Computed values

With one-shot HSE06 on r²SCAN+rVV10 orbitals and geometries, we obtain for a free-standing (111) slab of monoclinic (P21/c) Hf0.5Zr0.5O2 with 5 cation layers (alternating Hf/Zr layers, coverage of 5 H2O per 49 Å² surface cell on each side) (remark: this method missed its lab check; some molecules are loosely bound and turn easily; sensitive to the arrangement of H; the k-mesh can miss a band edge) an ionization energy from the bulk VBM at the surface with the higher vacuum level of 6.20 eV and a bulk-referenced IP of the surface with the lower vacuum energy of 6.11 eV.

With one-shot HSE06 on r²SCAN+rVV10 orbitals and geometries, we obtain for a free-standing (001) slab of monoclinic (P21/c) HfO2 with 6 cation layers (biaxially strained by -3%, no adsorbates) (remark: not checked against measurements; the k-mesh can miss a band edge) an IP (average of both sides) of 8.51 eV, a depth of the conduction band minimum below the vacuum level, averaged over both faces of 2.93 eV and a computed band gap Eg (counting any surface states) of 5.57 eV.

Calculations on an unsupported c-ZrO2(111) film (P-43m, 8 cation layers) (bare slab, symmetry preserved) with one-shot HSE06 on r²SCAN+rVV10 orbitals and geometries (remark: not checked against measurements; keeps its phase only while its symmetry is held; the k-mesh can miss a band edge) yield an ionization energy (IE) on the side with the higher vacuum energy of 7.79 eV, an ionization potential (IP) at the face with the lower vacuum level of 7.71 eV, a χ (face with higher E_vac) of 2.47 eV, an electron affinity (E_vac − EC), lower-E_vac surface of 2.39 eV and a computed band gap Eg (counting any surface states) of 5.32 eV.